Simulation summary

PET-OMAD-S (machine-learned potential) gives hexagonal MgB₂ (+4.5% uniaxial strain along [1-100]) (remark: without LO-TO splitting) a top zone-centre optical mode of 745 cm-1.
PBEsol gives TiRu2Al (P4/mmm) an atomic volume of 13.7 Å^3/atom.
PBEsol predicts that RuCoNiSi6 (P3m1) has a lattice parameter along the a axis of 3.804 Å, a unit-cell parameter c of 9.599 Å, a D_calc of 5.346 g/cc, an average nearest-neighbor distance of 2.312 Å, a minimum distance from Si to its nearest neighbors of 2.257 Å and a longest Si–neighbour distance in the first coordination sphere of 2.948 Å.
PBE predicts that a 2D sheet of SnHfS₄ (on the lattice of SnPtS4) has a VBM depth below vacuum of 6.47 eV.
PET-OMat-S (machine-learned potential) predicts that Cu₂Ru₂AsSb (P4mm) has a C44 of 14.81 GPa.
HSE06@PBE gives orthorhombic BiF₃ (-1.5% biaxial strain in the (001) plane) a calculated minimum direct band gap of 5.912 eV.
PBEsol predicts that a 2D sheet of Sn₂GeMgO₄ (+0.8% uniaxial strain along a shortest lattice vector) has a reciprocal of the direction-averaged inverse hole effective mass of 4.025 m0, an energy relative to the unstrained structure of 0.186 meV atom⁻¹ and a uniaxial stress as force per unit width (positive for tension) of 0.218 N/m.
PBE gives TiSnS₄ (I-4m2) an E_form of -0.63 eV/atom.
PBE gives LiGaS₂ (R3m) a reciprocal of the direction-averaged inverse hole effective mass of 0.814 m0.
PBE predicts that Sc₆BiSb (P-6m2) has an atomic volume of 23.1 Å^3/atom.
PBEsol gives W₂N (P4₂/mnm) a D_calc of 17.16 g/cc, an average nearest-neighbor distance of 2.013 Å, a lattice parameter along the a axis of 5.099 Å, a unit-cell parameter c of 2.841 Å and an average W-site bond length (3 nearest neighbors) of 2.094 Å. Measurements on W2N (cubic, Fm-3m) find a density of 17.7 g/cm³.
PBEsol predicts that RbLiClBr (R3m) has a lattice parameter along the a axis of 4.144 Å, a unit-cell parameter c of 21.60 Å, a D_calc of 3.221 g/cc and an average nearest-neighbor distance of 2.870 Å.
r2SCAN predicts that Y3Pd4 (R-3) (+4.5% uniaxial strain along [0001]) has an atomic volume of 20.9 Å^3/atom.
r2SCAN+rVV10 predicts that 2H-MoTe₂ (P6₃/mmc) (+1% uniaxial strain along [11-20]) has an energy relative to the unstrained structure of 0.852 meV atom⁻¹ and a uniaxial tensile stress (negative in compression) of 1.127 GPa.
GFN1-xTB (tight binding) gives In₄AlP₅ (R3m) (-2% uniaxial strain along [0001]) an atomic volume of 25.2 Å^3/atom.
r2SCAN gives In2Ga3As5 (Imm2) (-0.8% biaxial strain in the (001) plane) an energy relative to the unstrained structure of 1.041 meV atom⁻¹ and a mean in-plane stress σ_∥ (positive = tensile) of -0.814 GPa.
LDA predicts that BaCuP (P63/mmc) (+1% uniaxial strain along [0001], other dimensions held) has an average nearest-neighbor distance of 2.675 Å, a minimum distance from Ba to its nearest neighbors of 3.304 Å and a longest Ba–neighbour distance in the first coordination sphere of 3.304 Å.
PET-OMat-S+D3(BJ) (machine-learned potential) predicts that CdZnTe2 (P3m1) (at 1.5 GPa) has a minimum optical phonon frequency ω_min at the Γ point (imaginary modes negative) of 24.89 cm-1.
PBEsol predicts that HfCoNiSi₂ (I-4m2) (remark: doubtful) has a total magnetic moment per atom of 0.09 μ_B/atom.
PBE predicts that Mg6SiSnGe (Imm2) (remark: doubtful: the gap is so narrow that the bands may be crossed or inverted) has a calculated VBM–CBM gap of 0.09 eV.
RPBE gives BaSr₂P₂O₈ (R-3m) (+3% biaxial strain in the (0001) plane) an average electron effective mass of 0.43 m0.
MACE-MPA-0 (machine-learned potential) gives Pt₆PbSb (P4/mmm) a Hill shear modulus of 24.68 GPa, a Young's modulus E in the Hill approximation of 70.90 GPa, a C11 of 212.8 GPa, a C12 of 174.9 GPa, a C13 of 169.5 GPa and a C33 of 224.1 GPa.
PBEsol gives Au₃Cu₃Sn₅Sb (P3m1) an electronic DOS in a window of about ±0.4 eV centered on the Fermi energy of 0.358 states/eV per atom.
r2SCAN predicts that HfZr2TiO8 (P2) (P2 order with 75% unlike pairs) has a ΔE relative to the C222 ordered structure (100% unlike pairs) of 0.391 meV atom⁻¹.
r2SCAN predicts that Ga4Cl7 (R-3m) (at 4 GPa) has an atomic volume of 22.9 Å^3/atom.
PBE predicts that ZrSi₅C₆ (P3m1) (remark: without LO-TO splitting) has a top zone-centre optical mode of 900 cm-1.
PBE+U gives NiCrF₅ (C2/c) an E_form of -2.67 eV/atom.
PBEsol gives SnGe2SiO8 (Immm) an atomic volume of 9.7 Å^3/atom.
PBEsol gives tetragonal PbTiO₃ (P4mm) (-1% biaxial strain in the (110) plane) a lattice parameter along the a axis of 3.867 Å, a unit-cell parameter c of 4.151 Å, a D_calc of 8.110 g/cc, an average nearest-neighbor distance of 2.000 Å, a minimum distance from Pb to its nearest neighbors of 2.515 Å and a longest Pb–neighbour distance in the first coordination sphere of 2.790 Å. Measurements on unstrained PbTiO3 (P4mm) find a density of 7.9 g/cm³ (single crystal). Measurements on unstrained PbTiO3 (tetragonal perovskite, P4mm) find a = 3.904, c = 4.152 Å (300 K).
MEAM (force field) predicts that CoCu (R-3m) has an atomic volume of 11.6 Å^3/atom.
SevenNet-l3i5 (machine-learned potential) predicts that cubic perovskite YAlO3 (Pm-3m) (at 2.5 GPa) has a minimum optical phonon frequency ω_min at the Γ point (imaginary modes negative) of -73.77 cm-1.
PBE+U gives Ba3Al2HfO8 (Cm) an average electron effective mass of 0.53 m0.